monoclinic HfO2 [P21/c], In on Hf's site next to Zr on Hf's site, charge +1, spin 1, about C1 symmetry, nucleus: Hf with 7 O at 2.07 to 2.19 Å, 3.71 Å from the atom with the most spin | hybrid DFT (HSE06) (remark: the isotropic part lacks core polarization) | ¹⁷⁷Hf Fermi contact hyperfine interaction -11.3 MHz | dipolar ¹⁷⁷Hf hyperfine coupling constant T (A∥ = a$_{iso}$ + 2T) 0.37 MHz